| formula | system | method | remark | result |
|---|---|---|---|---|
| 3C-SiC (F-43m) with In on 0.926% of the C sites (4.5×10²⁰ cm⁻³) | periodic array of neutral dopants, at the undoped r2SCAN lattice, no spin-orbit coupling | TASK on r2SCAN geometries | not checked against measurements | computed centre of gravity of the majority-spin impurity band in the band gap above the top of the valence band 1.33 eV; computed E_min − E_VBM for the majority-spin impurity band in the gap 1.27 eV; computed top of the majority-spin in-gap impurity band relative to the VBM 1.40 eV; occupancy of the majority-spin in-gap impurity band 100 %; In character of the majority-spin in-gap impurity band 31 %; contribution from the neighbours of In to the impurity band in the band gap (majority spin) 24 % |
| 4H-SiC (P63mc) with Bi on 2.08% of the Si sites (1.0×10²¹ cm⁻³) | periodic array of neutral dopants, site beside 4 C (quasi-cubic), at the undoped r2SCAN lattice, site symmetry 3m, no spin-orbit coupling | HSE06 on r2SCAN geometries | not checked against measurements; another form is close in energy, and other methods may prefer it | computed centre of gravity of the majority-spin impurity band in the band gap above the top of the valence band 2.89 eV; computed E_min − E_VBM for the majority-spin impurity band in the gap 2.39 eV; computed top of the majority-spin in-gap impurity band relative to the VBM 2.98 eV; occupancy of the majority-spin in-gap impurity band 79 %; Bi character of the majority-spin in-gap impurity band 32 %; contribution from the neighbours of Bi to the impurity band in the band gap (majority spin) 39 % |
| SnO2 (P42/mnm) with Bi on 2.08% of the Sn sites (5.7×10²⁰ cm⁻³) | periodic array of neutral dopants, at the undoped r2SCAN lattice, no spin-orbit coupling | LAK on r2SCAN geometries | not checked against measurements | computed centre of gravity of the majority-spin impurity band in the band gap above the top of the valence band 1.41 eV; computed E_min − E_VBM for the majority-spin impurity band in the gap 1.26 eV; computed top of the majority-spin in-gap impurity band relative to the VBM 1.44 eV; occupancy of the majority-spin in-gap impurity band 100 %; Bi character of the majority-spin in-gap impurity band 31 %; contribution from the neighbours of Bi to the impurity band in the band gap (majority spin) 48 % |
| P63mc 4H-SiC with 1.56% substitution of C by Ga (7.6×10²⁰ cm⁻³) | periodic array of neutral dopants, site beside 4 Si (hexagonal), at the undoped r2SCAN lattice, site symmetry 3m, no spin-orbit coupling | HSE06 on r2SCAN geometries | not checked against measurements; another form is close in energy, and other methods may prefer it | computed centre of gravity of the majority-spin impurity band in the band gap above the top of the valence band 0.83 eV; computed E_min − E_VBM for the majority-spin impurity band in the gap 0.57 eV; computed top of the majority-spin in-gap impurity band relative to the VBM 1.09 eV; occupancy of the majority-spin in-gap impurity band 100 %; Ga character of the majority-spin in-gap impurity band 30 %; contribution from the neighbours of Ga to the impurity band in the band gap (majority spin) 24 % |
| chlorine-doped 2H-WS2 (P63/mmc) at a doping level of 5.7×10²⁰ atoms/cm³ (1.56% S-site substitution) | bulk layered crystal, periodic array of neutral dopants, at the undoped r2SCAN+rVV10 lattice, no spin-orbit coupling | TASK on r2SCAN+rVV10 geometries | not checked against measurements; its carriers are neither clearly free nor bound | computed centre of gravity of the majority-spin impurity band in the band gap above the top of the valence band 1.28 eV; computed E_min − E_VBM for the majority-spin impurity band in the gap 1.13 eV; computed top of the majority-spin in-gap impurity band relative to the VBM 1.41 eV; occupancy of the majority-spin in-gap impurity band 67 %; Cl character of the majority-spin in-gap impurity band 7 %; contribution from the neighbours of Cl to the impurity band in the band gap (majority spin) 53 % |
| 3C-SiC (F-43m) containing 3.0×10²¹ cm⁻³ of substitutional N_Si (6.25% of the Si sublattice) | periodic array of neutral dopants, at the undoped r2SCAN lattice, site symmetry 3m, no spin-orbit coupling | TASK on r2SCAN geometries | not checked against measurements; the valence band edge is ill-defined | computed centre of gravity of the majority-spin impurity band in the band gap above the top of the valence band 1.14 eV; computed E_min − E_VBM for the majority-spin impurity band in the gap 0.74 eV; computed top of the majority-spin in-gap impurity band relative to the VBM 1.41 eV; occupancy of the majority-spin in-gap impurity band 100 %; N character of the majority-spin in-gap impurity band 34 %; contribution from the neighbours of N to the impurity band in the band gap (majority spin) 34 % |